Formula & Symmetry & Case & Method & Remark & Result \\
\hline
Sb2O2S & Pnnm & - & GGA-PBEsol & doubtful: the gap is so narrow that the bands may be inverted & hole mass (harmonic mean over directions) 0.508 m_e \\
MnGa4 & Im-3m & - & DFT-LDA & - & volume 16.3 Å³/atom \\
Sr2Ag & Pnnm & - & r2SCAN+D3(BJ) & doubtful: it includes the strain energy of another functional's geometry & energy of formation -0.11 eV/atom \\
ScNbMoGa & P4mm & - & PET-OMat-S (machine-learned potential) & without LO-TO splitting & top optical phonon 252 cm-1 \\
Ba2MgIn3 & Cm & biaxially strained by -0.75% in the (001) plane & r2SCAN meta-GGA & - & density of states within about 0.2 eV of the Fermi level 0.480 states/eV per atom; energy relative to the unstrained cell 0.805 meV/atom; mean in-plane stress, positive in tension -0.555 GPa \\
NaCuF2 & R-3m & - & SevenNet-l3i5 (machine-learned potential) & - & shear modulus (Hill average) 10.87 GPa; Young's modulus (Hill average) 29.81 GPa; elastic constant C11 37.86 GPa; elastic constant C12 23.61 GPa; elastic constant C13 35.41 GPa; elastic constant C33 159.4 GPa \\
ZnGaAsS & R3m & biaxially strained by +2.25% in the (0001) plane & PBEsol on HSE06 bands with spin–orbit coupling & - & electron mobility at 300 K (mean over directions) 1318 cm²/(V s); electron mobility at 300 K (in the strained plane, on average) 1386 cm²/(V s); electron mobility at 300 K (normal to the strained plane) 1180 cm²/(V s); hole mobility at 300 K (mean over directions) 238.5 cm²/(V s); hole mobility at 300 K (in the strained plane, on average) 331.4 cm²/(V s); hole mobility at 300 K (normal to the strained plane) 52.60 cm²/(V s) \\
V4Fe3Co3Al2 & I4/mmm & - & PBEsol+SOC & - & density of states within about 0.4 eV of the Fermi level 1.029 states/eV per atom; largest spin moment on one atom 1.205 μB; largest orbital moment on one atom, in size 0.041 μB \\
Zr2TiS3H3I3 & Cm & at the lattice parameters of Zr2TiS3H3Br3 & rVV10 & - & lowest optical phonon at the zone centre (negative if imaginary) 109.2 cm⁻¹ \\
Ru2CuPtO8 & Immm & biaxially strained by -0.5% in the (100) plane & r2SCAN meta-GGA & - & volume 10.3 Å³/atom \\
PtTeF2 & P21/m & - & r2SCAN+rVV10 & - & volume 17.1 Å³/atom \\
MnCo3B2 & Fmm2 & - & r2SCAN meta-GGA & - & density of states within about 0.4 eV of the Fermi level 0.556 states/eV per atom; spin polarisation near the Fermi level -22.24 %; highest zone-centre vibration of the computed cell 587.8 cm⁻¹; largest spin moment on one atom 2.919 μB \\
K2PbSTe & P21/m & under +3.6% shear between [100] and [010] & r2SCAN meta-GGA & - & mean distance to the nearest neighbour 2.893 Å; shortest distance from Pb to its first shell of neighbours 2.564 Å; longest distance from Pb to its first shell of neighbours 2.564 Å \\
LiAuAs2 & C2/m & - & r2SCAN meta-GGA & - & hole mass (harmonic mean over directions) 0.298 m_e \\
TiV2CN2 & P-3m1 & - & r2SCAN+SOC & - & energy of formation -1.23 eV/atom \\
BaZnAlSi2 & I-4m2 & - & r2SCAN meta-GGA & - & phonon-limited resistivity at 300 K 42.7 μΩ cm \\